Simulation summary

| Compound | System | Theory | Remark | E_seg relative to a substitutional site in bulk RuAl (negative if bound) [eV] |
|---|---|---|---|---|
| substitutional W at the Al site of the Σ5 (310)[001] symmetric tilt grain boundary in CsCl-type RuAl | solute replacing Al at 3.2 Å from the GB plane, coverage of 1 atom per 0.84 nm² | r²SCAN | not checked against measurements | 0.47 |